DFT results

compound & space group & case & method & result \\
\hline
rhombohedral Li$_2$TaNbO$_6$ & R3 & - & MACE-MPA-0+D3(BJ) (machine-learned potential) & average volume per atom 10.7 Å³ per atom \\
rhombohedral ScInO$_3$ & R3c & (11-20) slab, 8.1 Å film & PBEsol & mean nearest-neighbour distance 2.039 Å; film thickness (nucleus to nucleus) 7.301 Å; shortest interatomic distance 1.907 Å \\